Within HSE06 (partly with r2SCAN force constants) + T-matrix and Boltzmann transport, a H_Se center in ZnSe (charge state +1, off-center H, free-carrier scattering neglected, defect concentration 1×10²⁰ cm⁻³) (remark: the same calculation in r2SCAN missed its lab check on dopants that give free carriers; the defect's scattering is probably a little low) is found to have a mean defect scattering rate of 0.5 THz phonons of 0.34 ns⁻¹, a mean defect scattering rate of 1 THz phonons of 8.9 ns⁻¹, a mean defect scattering rate of 1.5 THz phonons of 66 ns⁻¹, a mean defect scattering rate of 2 THz phonons of 70 ns⁻¹ and a mean defect scattering rate of 3 THz phonons of 74 ns⁻¹.
Within HSE06 (partly with r2SCAN force constants) + T-matrix and Boltzmann transport, an Al_i center in monoclinic Ga2O3 (q = +3, n_def = 1 × 10²⁰ cm⁻³, no scattering by free carriers) (remark: the same calculation in r2SCAN missed its lab check on dopants that give free carriers; the defect's scattering is probably a little low) is found to have a mean defect scattering rate of 1.5 THz phonons of 27 ns⁻¹, a mean defect scattering rate of 2 THz phonons of 120 ns⁻¹, a mean defect scattering rate of 3 THz phonons of 240 ns⁻¹, a mean defect scattering rate of 4 THz phonons of 180 ns⁻¹ and a mean defect scattering rate of 6 THz phonons of 180 ns⁻¹.
A N_Sb center in AlSb (defect charge -1, spin moment 1 μ_B, 1×10²⁰ defects per cm³, phonon-electron scattering not included) was studied in r2SCAN + T-matrix and Boltzmann transport (remark: this method missed its lab check on dopants that give free carriers; the defect's scattering is probably a little low; leaves out scattering by the defect's spin or reorientation), where its mean defect scattering rate of 0.5 THz phonons equals 0.15 ns⁻¹, its mean defect scattering rate of 1 THz phonons equals 3.0 ns⁻¹, its mean defect scattering rate of 1.5 THz phonons equals 16 ns⁻¹, its mean defect scattering rate of 2 THz phonons equals 45 ns⁻¹ and its mean defect scattering rate of 3 THz phonons equals 100 ns⁻¹.
Within r2SCAN + T-matrix and Boltzmann transport, a Cl_i center in 4H-SiC (4H host, 1×10²⁰ defects per cm³ in charge state +1, scattering by free electrons and holes omitted) (remark: this method missed its lab check on dopants that give free carriers; the defect's scattering is probably a little low) is found to have a mean defect scattering rate of 2 THz phonons of 0.20 ns⁻¹, a mean defect scattering rate of 3 THz phonons of 1.4 ns⁻¹, a mean defect scattering rate of 4 THz phonons of 13 ns⁻¹, a mean defect scattering rate of 6 THz phonons of 95 ns⁻¹, a mean defect scattering rate of 8 THz phonons of 110 ns⁻¹ and a mean defect scattering rate of 12 THz phonons of 92 ns⁻¹.
Within HSE06 (partly with r2SCAN force constants) + T-matrix and Boltzmann transport, a Pd_Zn center in ZnO (defect conc. 1E20/cm3, q = +1, 3 unpaired e⁻, excl. free-carrier scattering) (remark: the same calculation in r2SCAN missed its lab check on dopants that give free carriers; the defect's scattering is probably a little low; leaves out scattering by the defect's spin or reorientation; the longest shear waves are probably too slow) is found to have a mean defect scattering rate of 0.5 THz phonons of 0.018 ns⁻¹ and a mean defect scattering rate of 1 THz phonons of 0.30 ns⁻¹.
Within PBEsol (partly with r2SCAN force constants) + T-matrix and Boltzmann transport, Sc on Ga's site in ZnInGaO4 [R3m] (ordered model, neutral, 1e20 defects/cm³) (remark: the same calculation in r2SCAN missed its lab check; the real, disordered material conducts heat much less well) is found to have a mean defect scattering rate of 2 THz phonons of 0.68 ns⁻¹.